Simulation summary

Calculations on MoAl in Pmma with optB86b-vdW yield a density of states within about 0.2 eV of the Fermi energy of 0.568 states/eV per atom and an avg. Fermi velocity v$_{F}$ of 5.189 10⁵ m/s. Calculations on Hf$_{6}$MoCu in Pmmm, #47 with r²SCAN yield a density of states within about 0.2 eV of the Fermi energy of 1.006 states/eV per atom, an arithmetic mean of the Voigt and Reuss shear moduli of 53.36 GPa, an E$_{VRH}$ of 139.1 GPa, a VRH Poisson's ratio of 0.304, a longitudinal wave velocity of the polycrystalline aggregate of 3.836 km/s and a v$_{t}$ (polycrystal) of 2.036 km/s. With rVV10, we obtain for V3TeSe5 in Cm (on the lattice of Ta3TeSe5) (remark: doubtful) a density of states within about 0.2 eV of the Fermi energy of 0.595 states/eV per atom. With DFT-LDA, we obtain for TiCr$_{2}$S$_{6}$ in C2/m, #12 (remark: doubtful: the run may have ended in a false, metastable or unconverged electronic or spin state) a density of states within about 0.2 eV of the Fermi energy of 1.422 states/eV per atom and a largest local magnetic moment (spin contribution) of 0.000 μ_B. With GGA-PBEsol, we obtain for TiTa$_{4}$Fe$_{5}$ in P4/mmm, #123 (remark: doubtful) a density of states within about 0.2 eV of the Fermi energy of 0.764 states/eV per atom and a spin polarization P close to the Fermi level of 69.24 %. With r²SCAN, we obtain for La$_{4}$Pd$_{3}$Li in Pmm2, #25 (at the lattice parameters of La$_{4}$Au$_{3}$Li) a density of states within about 0.2 eV of the Fermi energy of 0.877 states/eV per atom. With rSCAN, we obtain for scandium monotelluride (ScTe) in P6$_{3}$/mmc, #194 (+1.5% isotropic strain within the (10$\bar{1}$0) plane) a density of states within about 0.2 eV of the Fermi energy of 0.603 states/eV per atom. With GGA-PBEsol, we obtain for Zr$_{2}$Al$_{3}$ in Fdd2, #43 (under biaxial strain of -3% in the (001) plane, other dimensions fixed) a density of states within about 0.2 eV of the Fermi energy of 0.538 states/eV per atom, a strain energy of 31.15 meV per atom and a direction-averaged in-plane stress σ$_{ip}$ (positive for tension) of -9.775 GPa. Calculations on Ta4SnC2S in P-6m2 with MS2 yield a density of states within about 0.2 eV of the Fermi energy of 0.372 states/eV per atom. Calculations on Mg$_{3}$GaSn$_{4}$ in Pmmm, #47 with GGA-PBEsol yield a density of states within about 0.2 eV of the Fermi energy of 0.439 states/eV per atom. Calculations on Ir$_{3}$Ge in Pm$\bar{3}$m, #221 with MS-B86bl yield a density of states within about 0.2 eV of the Fermi energy of 0.958 states/eV per atom and an avg. Fermi velocity v$_{F}$ of 2.869 10⁵ m/s. With vdW-DF3-opt1, we obtain for HfNb3C2P2 in P3m1 (on the lattice of TiNb3C2P2) a density of states within about 0.2 eV of the Fermi energy of 0.237 states/eV per atom. Calculations on BaSrNiSbO6 in F-43m (-2% biaxial strain in the (001) plane) with SCAN+rVV10 yield a density of states within about 0.2 eV of the Fermi energy of 0.174 states/eV per atom. With GGA-PBEsol, we obtain for Ta2Cr3 in I4/mmm (on the lattice of V2Cr3) a density of states within about 0.2 eV of the Fermi energy of 0.549 states/eV per atom. With DFT-LDA, we obtain for SnTaMoS$_{6}$ in P3m1, #156 (under 1.5 GPa) a density of states within about 0.2 eV of the Fermi energy of 0.337 states/eV per atom. With GGA-PBEsol, we obtain for WCoNi2 in I4/mmm (remark: doubtful: the average over energy may be far from the value at the Fermi level itself, and can even change the other way) a density of states within about 0.2 eV of the Fermi energy of 0.786 states/eV per atom. With GGA-PBEsol, we obtain for Mn$_{2}$Fe$_{3}$Al$_{4}$ in P$\bar{3}$m1, #164 (under 12 GPa) a density of states within about 0.2 eV of the Fermi energy of 0.840 states/eV per atom, a spin polarization P close to the Fermi level of -23.72 % and a largest local magnetic moment (spin contribution) of 1.525 μ_B. Calculations on Lu$_{2}$Mo$_{2}$C$_{3}$ in C2/m, #12 (-1.5% isotropic strain within the (001) plane) with WC yield a density of states within about 0.2 eV of the Fermi energy of 0.301 states/eV per atom. With PBEsol+U, we obtain for Ce$_{5}$P$_{4}$S in Immm, #71 a density of states within about 0.2 eV of the Fermi energy of 2.460 states/eV per atom, a spin polarization P close to the Fermi level of 40.64 % and a largest local magnetic moment (spin contribution) of 0.408 μ_B. Calculations on Pt$_{2}$RhCo$_{4}$Ni in P4/mmm, #123 with vdW-DF-C09 yield a density of states within about 0.2 eV of the Fermi energy of 1.256 states/eV per atom, a spin polarization P close to the Fermi level of -45.41 % and a largest local magnetic moment (spin contribution) of 1.715 μ_B. With rVV10, we obtain for Ag2IrCl6 in R-3 a density of states within about 0.2 eV of the Fermi energy of 0.961 states/eV per atom, an arithmetic mean of the Voigt and Reuss shear moduli of 10.15 GPa, an E$_{VRH}$ of 27.02 GPa, a stiffness matrix element C11 of 52.88 GPa, a stiffness matrix element C12 of 31.32 GPa and a stiffness matrix element C13 of 14.86 GPa. With HSE, we obtain for Ru8Si in I4/mmm (+1.2% uniaxial strain along [110]) a density of states within about 0.2 eV of the Fermi energy of 0.626 states/eV per atom, a strain energy of 2.164 meV per atom and a uniaxial stress σ (positive in tension) of 4.366 GPa. Calculations on CrHgO2 in R-3m with r²SCAN yield a density of states within about 0.2 eV of the Fermi energy of 0.375 states/eV per atom, an avg. Fermi velocity v$_{F}$ of 3.772 10⁵ m/s, a spin polarization P close to the Fermi level of 78.55 % and a largest local magnetic moment (spin contribution) of 2.567 μ_B. Calculations on Al$_{5}$Sc$_{3}$ in Cmmm, #65 (at the lattice parameters of Mg$_{5}$Sc$_{3}$) with HSE yield a density of states within about 0.2 eV of the Fermi energy of 0.513 states/eV per atom. With MS0, we obtain for WTiMoS$_{6}$ in P3m1, #156 a density of states within about 0.2 eV of the Fermi energy of 0.158 states/eV per atom. Calculations on CaAgBi in P$\bar{6}$m2, #187 with DFT-LDA yield a density of states within about 0.2 eV of the Fermi energy of 0.236 states/eV per atom. Calculations on Nb$_{3}$ZnIn$_{2}$ in P4/mmm, #123 (under 6 GPa) with r²SCAN (remark: doubtful) yield a density of states within about 0.2 eV of the Fermi energy of 0.379 states/eV per atom. With r2SCAN+rVV10, we obtain for La$_{3}$Fe$_{2}$Ge$_{2}$ in Immm, #71 a density of states within about 0.2 eV of the Fermi energy of 0.749 states/eV per atom. Calculations on HfTaW$_{2}$Ge$_{2}$ in P4mm, #99 (at the lattice parameters of HfTaV$_{2}$Ge$_{2}$) with LAK yield a density of states within about 0.2 eV of the Fermi energy of 0.492 states/eV per atom. Calculations on tungsten tetraboride (WB$_{4}$) in Immm, #71 with WC yield a density of states within about 0.2 eV of the Fermi energy of 0.083 states/eV per atom. With r²SCAN, we obtain for Sr3Zn4Si2 in C2/m (+2.25% biaxial strain in the (001) plane, other dimensions held) a density of states within about 0.2 eV of the Fermi energy of 0.429 states/eV per atom, a strain energy of 8.291 meV per atom and a direction-averaged in-plane stress σ$_{ip}$ (positive for tension) of 2.541 GPa. Calculations on CeAg3As2 in P-3m1 with GGA-PBEsol (remark: doubtful) yield a density of states within about 0.2 eV of the Fermi energy of 1.562 states/eV per atom.